First-principles data

We ran r²SCAN on YCuAs2 in No. 129 and found that its V_zz at the Y nucleus is 1.29 ×10²¹ V/m², its η_Q(Y) is 0.00, its V_zz at the Cu nucleus is 0.95 ×10²¹ V/m², its η_Q(Cu) is 0.00, its unsigned quadrupole coupling constant (QCC) of Cu is 5.04 MHz and its highest Cu NQR frequency is 2.52 MHz.